Within MS-PBEl, a (100)-oriented BiMg8 surface [I4/mmm] (19.4 Å thick layer) is found to have a theoretical VBM–CBM gap of 0.00 eV. a (100)-oriented AgAuPdY surface [I-4m2] (6.2 Å thick layer) was studied in DFT (r2SCAN), where its theoretical VBM–CBM gap equals 0.00 eV. Within DFT (r2SCAN), AlNiPdHf [P6_3mc] is found to have a theoretical VBM–CBM gap of 0.00 eV. A thin film exposing the (100) face of AlZn2Cu5 (~7 Å thick ({110} of the parent tetragonal lattice), outermost Al replaced by Sn) was studied in hybrid DFT (HSE06), where its theoretical VBM–CBM gap equals 0.00 eV. Within optB86b-vdW, a (100)-oriented AlRh3 surface [I4/mmm] (7.6 Å thick layer) is found to have a theoretical VBM–CBM gap of 0.00 eV. a (11-20)-oriented InCuAg4 surface [P3m1] (5.9 Å thick layer) was studied in HSE12, where its theoretical VBM–CBM gap equals 0.00 eV. TeSe2 [C2] was studied in evGW0@r2SCAN, where its theoretical VBM–CBM gap equals 1.49 eV. Within DFT (LDA), AlGaNSb [Cc] is found to have a theoretical VBM–CBM gap of 0.40 eV. Within DFT (LDA), a (100)-oriented LiRbSe surface [P4/nmm] (16.0 Å thick layer) is found to have a theoretical VBM–CBM gap of 2.00 eV. Within DFT (r2SCAN), ZrTe2 [Cmc2_1] is found to have a theoretical VBM–CBM gap of 0.00 eV. Al5P3Sb2 [Imm2] was studied in evGW0@r2SCAN, where its theoretical VBM–CBM gap equals 1.17 eV. Within GLLB-SC, a (0001)-oriented SiGe surface [P-6m2] (6.4-Å-thick slab passivated with hydrogen) is found to have a theoretical VBM–CBM gap of 1.66 eV. Experiment gives Si0.5Ge0.5 (alloy, amorphous) an optical gap of 1.43 eV (film, hydrogenated a-Si,Ge:H, about 50 at.% Ge, magnetron sputtered, Tauc plot). The (0001) surface of Ca2Pd6Si [R-3m] (15.1 Å film) was studied in HISS, where its theoretical VBM–CBM gap equals 0.00 eV. Within HSEsol, the (11-20) surface of TaWC2 [P-6m2] (7.4 Å film) is found to have a theoretical VBM–CBM gap of 0.00 eV. Within hybrid DFT (HSE06), a (0001)-oriented Pd3IrAs8 surface [R-3] (10.4 Å thick layer) is found to have a theoretical VBM–CBM gap of 0.00 eV. Within hybrid DFT (HSE06), V2ScLaO8 [I-4m2] is found to have a theoretical VBM–CBM gap of 4.36 eV.